With SevenNet-0 (machine-learned potential), we obtain for Cd3Mg3S2Se4 in P3m1 a formation energy of -0.96 eV atom⁻¹.
With PBEsol, we obtain for trigonal ordered Sn0.5Ge0.125Si0.375 in #156 a formation energy of 0.20 eV atom⁻¹.
With HSE06, we obtain for Pb2CdBi2 in I4/mmm (remark: doubtful: it relaxed to a cell whose proportions differ from the given one's by over 8%) a formation energy of 0.18 eV atom⁻¹.
With AM05, we obtain for MgPd5AlGa in I4mm (remark: doubtful: it includes the strain energy of another functional's geometry) a formation energy of -0.70 eV atom⁻¹.
With PET-OMat-S (machine-learned potential), we obtain for Zr2TiCu3 in P4/mmm a formation energy of -0.10 eV atom⁻¹.
Calculations on tetragonal ZrFePd2 in #139 with SevenNet-l3i5 (machine-learned potential) yield a formation energy of -0.48 eV atom⁻¹.
Calculations on rhombohedral Rb2CaSe2O8 in #166 with SevenNet-l3i5 (machine-learned potential) yield a formation energy of -1.50 eV atom⁻¹.
With PET-OMat-S (machine-learned potential), we obtain for Co4CuAl5 in P4/mmm a formation energy of -0.53 eV atom⁻¹.
With PET-OMat-S (machine-learned potential), we obtain for hexagonal Nb2RuAg3 in #194 a formation energy of 0.50 eV atom⁻¹.
Calculations on orthorhombic Ag7Ga in #69 with OFR2 yield a formation energy of -0.01 eV atom⁻¹.
Calculations on tetragonal Zn2BiI in #123 with HSE06 (remark: doubtful: it includes the strain energy of another functional's geometry) yield a formation energy of -0.01 eV atom⁻¹.
Calculations on BaAu3Si in P4/nmm with r2SCAN yield a formation energy of -0.61 eV atom⁻¹.